First-principles data

r²SCAN+rVV10 gives Ni substituting for Ir in Mg4IrPtSn2 (P-6m2) (1 in 4) (remark: doubtful) a substitutional energy of 1.05 eV. DFT (PBEsol) predicts that As substituting for Sn in NiAs-type PtSn (P63/mmc) (1 in 24) has a substitutional energy of 0.90 eV. BLYP predicts that a Cl atom occupying a Te lattice site in zincblende magnesium telluride (1/16 substitution) (remark: doubtful: it includes the strain energy of another functional's geometry) has a substitutional energy of 0.83 eV. r²SCAN+rVV10 predicts that a Li atom occupying a Zr lattice site (3-fold site) in hexagonal zirconium monoxide (1/18 substitution) has a substitutional energy of 2.74 eV. MS1 predicts that a Cl atom occupying an O lattice site in La2BiO2 (I4/mmm, tetragonal) (1/10 substitution) (remark: doubtful: it includes the strain energy of another functional's geometry) has a substitutional energy of 3.60 eV. GAM gives a Cd atom occupying a Ga lattice site in Ag6ZnGa (P4/mmm, tetragonal) (1/4 substitution) (remark: doubtful: it includes the strain energy of another functional's geometry) a substitutional energy of 0.17 eV. DFT-LDA gives In substituting for Zn in defect chalcopyrite ZnGa2Se4 (I-4) (1 in 5) (remark: doubtful: it includes the strain energy of another functional's geometry) a substitutional energy of 1.44 eV. r2SCAN meta-GGA predicts that P substituting for C in Nb3Mo3CN5 (P3m1) (1 in 4) has a substitutional energy of 2.34 eV.